Computed values

With GGA-PBEsol, we obtain for pseudomorphic Pt on V(100) (remark: the same calculation in r2SCAN+rVV10 missed its lab check on wetting; the program warned about an electronic state) a binding energy per atom of the first monolayer against free atoms (positive if bound) of 7.84 eV. With GGA-PBEsol, we obtain for a pseudomorphic V film on Al(110) (remark: the same calculation in r2SCAN+rVV10 missed its lab check on wetting; the program warned about an electronic state) a binding energy per atom of the first monolayer against free atoms (positive if bound) of 4.90 eV. With GGA-PBEsol, we obtain for a pseudomorphic Pt film on W(100) (remark: the same calculation in r2SCAN+rVV10 missed its lab check on wetting; the program warned about an electronic state) a binding energy per atom of the first monolayer against free atoms (positive if bound) of 7.72 eV. With r2SCAN+rVV10, we obtain for pseudomorphic Co on Ni(100) (remark: this method missed its lab check on wetting) a binding energy per atom of the first monolayer against free atoms (positive if bound) of 4.88 eV and an energy per atom to bury the first monolayer under the substrate's top layer of -0.09 eV. Calculations on a pseudomorphic Pd film on Cu(110) with RPBE (remark: the same calculation in r2SCAN+rVV10 missed its lab check on wetting) yield a binding energy per atom of the first monolayer against free atoms (positive if bound) of 3.26 eV and an energy per atom to bury the first monolayer under the substrate's top layer of -0.07 eV. Calculations on a pseudomorphic Ni film on Re(0001) with rev-vdW-DF2 (remark: the same calculation in r2SCAN+rVV10 missed its lab check on wetting; the program warned about an electronic state) yield a binding energy per atom of the first monolayer against free atoms (positive if bound) of 5.04 eV. Calculations on pseudomorphic Pb on monolayer MoS2 with GGA-PBEsol (remark: the same calculation in r2SCAN+rVV10 missed its lab check on wetting; the program warned about an electronic state) yield a binding energy per atom of the first monolayer against free atoms (positive if bound) of 2.79 eV. With rev-vdW-DF2, we obtain for a pseudomorphic V film on Mg(0001) (remark: the same calculation in r2SCAN+rVV10 missed its lab check on wetting; the program warned about an electronic state) a binding energy per atom of the first monolayer against free atoms (positive if bound) of 3.55 eV. Calculations on pseudomorphic Co on bare TiC(100) with r2SCAN+rVV10 (remark: this method missed its lab check on wetting) yield a binding energy per atom of the first monolayer against free atoms (positive if bound) of 3.71 eV. Calculations on a pseudomorphic Co film on Cu(111) with r2SCAN+rVV10 in VASP (remark: this method missed its lab check on wetting) yield a binding energy per atom of the first monolayer against free atoms (positive if bound) of 4.47 eV and an energy per atom to bury the first monolayer under the substrate's top layer of -0.17 eV. With rev-vdW-DF2, we obtain for a pseudomorphic Ni film on Ta(110) (remark: the same calculation in r2SCAN+rVV10 missed its lab check on wetting; the program warned about an electronic state) a binding energy per atom of the first monolayer against free atoms (positive if bound) of 5.23 eV. With r2SCAN+rVV10, we obtain for a pseudomorphic Pd film on Ag(111) (remark: this method missed its lab check on wetting) a binding energy per atom of the first monolayer against free atoms (positive if bound) of 4.26 eV and an energy per atom to bury the first monolayer under the substrate's top layer of -0.32 eV. Calculations on a pseudomorphic Fe film on Ag(100) with r2SCAN+rVV10 in VASP (remark: this method missed its lab check on wetting) yield a binding energy per atom of the first monolayer against free atoms (positive if bound) of 3.52 eV and an energy per atom to bury the first monolayer under the substrate's top layer of -0.48 eV. With GGA-PBEsol, we obtain for a pseudomorphic V film on Ir(100) (remark: the same calculation in r2SCAN+rVV10 missed its lab check on wetting; the program warned about an electronic state) a binding energy per atom of the first monolayer against free atoms (positive if bound) of 6.41 eV. Calculations on a pseudomorphic Pd film on W(100) with r2SCAN+rVV10 (remark: this method missed its lab check on wetting; the slab's magnetism may be an artefact) yield a binding energy per atom of the first monolayer against free atoms (positive if bound) of 5.61 eV and an energy per atom to bury the first monolayer under the substrate's top layer of 2.56 eV. With rev-vdW-DF2, we obtain for a pseudomorphic Ni film on Os(0001) (remark: the same calculation in r2SCAN+rVV10 missed its lab check on wetting; the program warned about an electronic state) a binding energy per atom of the first monolayer against free atoms (positive if bound) of 5.06 eV. Calculations on a pseudomorphic Pt film on Rh(111) with rev-vdW-DF2 (remark: the same calculation in r2SCAN+rVV10 missed its lab check on wetting; the program warned about an electronic state) yield a binding energy per atom of the first monolayer against free atoms (positive if bound) of 6.26 eV. Calculations on pseudomorphic Nb on bare TiN(111), ending in Ti with GGA-PBEsol (remark: the same calculation in r2SCAN+rVV10 missed its lab check on wetting; the program warned about an electronic state; the slab's magnetism may be an artefact) yield a binding energy per atom of the first monolayer against free atoms (positive if bound) of 7.46 eV. Calculations on pseudomorphic V on clean cubic TaN(100) with rev-vdW-DF2 (remark: the same calculation in r2SCAN+rVV10 missed its lab check on wetting; the program warned about an electronic state; depends on the slab's thickness, as the crystal is unstable; a soft, vacancy-free slab, unlike the real crystal; the slab's layers can slide, which moves energies by 0.2 eV) yield a binding energy per atom of the first monolayer against free atoms (positive if bound) of 4.97 eV. With rev-vdW-DF2, we obtain for a pseudomorphic V film on Hf(0001) (remark: the same calculation in r2SCAN+rVV10 missed its lab check on wetting; the program warned about an electronic state) a binding energy per atom of the first monolayer against free atoms (positive if bound) of 4.69 eV. With GGA-PBEsol, we obtain for pseudomorphic Pt on Nb(110) (remark: the same calculation in r2SCAN+rVV10 missed its lab check on wetting; the program warned about an electronic state) a binding energy per atom of the first monolayer against free atoms (positive if bound) of 7.44 eV. Calculations on a pseudomorphic V film on W(100) with rev-vdW-DF2 (remark: the same calculation in r2SCAN+rVV10 missed its lab check on wetting; the program warned about an electronic state) yield a binding energy per atom of the first monolayer against free atoms (positive if bound) of 6.34 eV. Calculations on pseudomorphic Ni on Zn(0001) with rev-vdW-DF2 (remark: the same calculation in r2SCAN+rVV10 missed its lab check on wetting; the program warned about an electronic state) yield a binding energy per atom of the first monolayer against free atoms (positive if bound) of 4.32 eV. With GGA-PBEsol, we obtain for a pseudomorphic V film on Ni(100) (remark: the same calculation in r2SCAN+rVV10 missed its lab check on wetting; the program warned about an electronic state) a binding energy per atom of the first monolayer against free atoms (positive if bound) of 5.93 eV.